Simulation summary

formula  space group  method  remark  formation energy per atom [eV atom⁻¹]
Ni$_2$W$_2$Si$_3$Ge  P4mm  MACE-MPA-0 (machine-learned potential)  -  -0.1
HfZr$_4$Hg  P4/mmm  PET-OMat-S (machine-learned potential)  -  -0.1
ordered Rb$_{0.8}$Cs$_{0.2}$I  Immm  DFT (LDA)  doubtful: it includes the strain energy of another functional's geometry  -1.8
CuAgGeS$_3$  Cm  DFT (LDA)  doubtful: it includes the strain energy of another functional's geometry  -0.4
BaOsFeO$_6$  P$\bar{3}$1m  DFT-PBEsol  -  -1.6
Ca3LaSe4  Cmmm  DFT-HSE06  doubtful: it includes the strain energy of another functional's geometry  -2.2
CdSc$_2$O$_4$  P$\bar{4}$2m  DFT-HSE06  -  -2.7
CaLaGaGe  Amm2  DFT-r2SCAN  -  -0.8
orthorhombic S₄VW  Cmm2, No. 35  vdW-DF3-opt1  -  -1.0
La3Co2Sn7  Cmmm  SevenNet-l3i5 (machine-learned potential)  -  -0.6
CoCu$_2$Ni$_2$  I4mm  DFT-r2SCAN  doubtful: it includes the strain energy of another functional's geometry  0.1
TaPtSe$_4$  P2/m  DFT-r2SCAN  doubtful: it includes the strain energy of another functional's geometry  -0.6
Sn$_3$Pb$_5$O$_8$  Cm  mBEEF  doubtful: it includes the strain energy of another functional's geometry  -1.2
NbOBrI2  C2/m  mBEEF  doubtful: it includes the strain energy of another functional's geometry  -1.4
La4SbP2Te  P2/m  DFT-PBEsol  -  -1.5
CaAuBi  P6$_3$/mmc  rev-vdW-DF2  -  -0.6